Computed values

Compound, Case, Functional, Remark, ⁶¹Ni anisotropic hyperfine coupling (A∥ − A_iso)/2 [MHz]
m-HfO₂, "Ni at the Hf position, charge +1, spin 1/2, about C1 symmetry, nucleus: Ni with 6 O at 1.84 to 2.06 Å, part of the defect, 1.95 Å from the atom with the most spin", r2SCAN on HSE06 geometries, "transition-metal guests' couplings missed their lab check; a lower, rearranged state exists; the ground state is unsure; the orbital term is left out, and may be large", -1.46